DFT results

With PBEsol+D3(BJ), we obtain for trigonal HgZnSeTe(11-20) surface in P3m1, #156 (8.6 Å slab) (remark: doubtful: it includes the strain energy of another functional's geometry) a γ_surf of 0.4 J/m². Calculations on cubic IrCoAl2(110) surface in Fm-3m, #225 (4.1 Å slab) with DFT (r2SCAN) yield an electronic density of states near the Fermi level (within about 0.2 eV) of 0.926 states/eV per atom. With WC, we obtain for hexagonal TiNb3C2N2(11-20) surface in P-6m2, #187 (6.1 Å slab) an electronic density of states near the Fermi level (within about 0.2 eV) of 0.560 states/eV per atom. With rev-vdW-DF2, we obtain for a sheet of PAsO4 in Pnma (2 layers) an electron affinity χ of 4.9 eV. With r2SCAN+SOC, we obtain for the neutral point defect H_i in bcc molybdenum (simulation box of 32 atoms) an electronic density of states near the Fermi level (within about 0.4 eV) of 0.607 states/eV per atom. With MACE-MPA-0 (machine-learned potential), we obtain for rhombohedral TaNbCN(11-20) surface in R3m, #160 (6.3 Å slab) a γ_surf of 2.3 J/m². With rev-vdW-DF2, we obtain for a two-dimensional crystal of trigonal WSeTe in P-3m1, #164 (4L) a valence band maximum below the vacuum level of 4.4 eV. With PBE+D3(BJ), we obtain for a two-dimensional crystal of orthorhombic BiSbSe2I2 in Pmc21, #26 (2L) a calculated smallest direct gap of 1.438 eV. With DFT (r2SCAN), we obtain for the point defect Bi_Ge (next to 1 S and 2 Se) in monoclinic SnGe3SSe3 in Pm, #6 (1 out of 12) (remark: doubtful: it includes the strain energy of another functional's geometry) a ΔE_sub of 0.6 eV. Calculations on rhombohedral ZrNbC2(11-20) surface in R-3m, #166 (8.0 Å slab) with optB88-vdW (remark: doubtful: it includes the strain energy of another functional's geometry) yield a γ_surf of 3.3 J/m². Calculations on the neutral point defect v_Na in hexagonal Na2MgSn in P63/mmc, #194 (in-plane strain: +1.5% biaxial, plane: (0001), cell size: 32 atoms, μ_i = μ_i(pure element)) with DFT (PBEsol) (remark: doubtful) yield an E_f of 0.8 eV. With DFT (PBEsol), we obtain for orthorhombic titanium monosilicide (TiSi) in Cmmm, #65 an average volume per atom of 14 Å³/atom. Calculations on the (010) surface of Bi3SbS2Te4 in Cm (4.2 Å film) with PBE+D4 (remark: doubtful: it includes the strain energy of another functional's geometry) yield a γ_surf of 0.4 J/m². When Ti (P63/mmc) is measured, the work function is 4.16 eV (thermionic). Calculations on a (11-20)-oriented surface of hexagonal titanium (Ti) in P6/mmm, #191 (9.0 Å slab) with DFT (PBEsol) yield a WF of 4.5 eV. Calculations on the neutral point defect v_Si (site 1 of 6) in triclinic Ge5Si3 in P1, #1 (32-atom host supercell, Si-rich regime) with RPBE (remark: doubtful: it includes the strain energy of another functional's geometry) yield an E_f of 1.9 eV. With DFT (r2SCAN), we obtain for the point defect Ag_Ni (site 2 of 3) in monoclinic Ni3PtSi4 in Pm, #6 (1 out of 12) an electronic density of states near the Fermi level (within about 0.4 eV) of 0.288 states/eV per atom. With DFT (PBE), we obtain for cuprite dicopper oxide(111) surface (9.8 Å slab) (remark: doubtful: it includes the strain energy of another functional's geometry) a γ_surf of 0.7 J/m². Calculations on MnP-type nickel monosilicide(001) surface (5.5 Å slab) with DFT (PBEsol) yield a γ_surf of 2.1 J/m². Calculations on tetragonal Sr2ZrTiO6(100) surface in I4/m, #87 (5.6 Å slab) with DFT (LDA) yield a valence band maximum below the vacuum level of 5.7 eV. Measurements on bulk In (I4/mmm) find a band gap of 0 eV (a metal, no gap). Calculations on bct indium(110) surface (13.5 Å slab) with PBEsol+D3(BJ)+SOC yield a calculated electronic band gap of 0.0 eV. With PET-OMat-S (machine-learned potential), we obtain for trigonal PdNi2(11-20) surface in P-3m1, #164 (6.6 Å slab) a γ_surf of 1.9 J/m². With DFT (r2SCAN), we obtain for tetragonal Fe3MnPtNi(110) surface in P4mm, #99 (3.6 Å slab) an electronic density of states near the Fermi level (within about 0.2 eV) of 0.834 states/eV per atom, a spin polarization near the Fermi level of -68.54 % and a maximum atom-resolved spin moment of 3.888 μB. Experiment gives bulk CuCl (F-43m) a band gap of 3.5 eV (direct, approximate). With HSE06+D3(BJ), we obtain for wurtzite cuprous chloride(11-20) surface in P63mc, #186 (7.6 Å slab) a calculated smallest direct gap of 3.119 eV. Calculations on a sheet of VS2 in P-3m1 (4 layers) with PBE+D3(BJ) yield an electronic density of states near the Fermi level (within about 0.2 eV) of 0.694 states/eV per atom.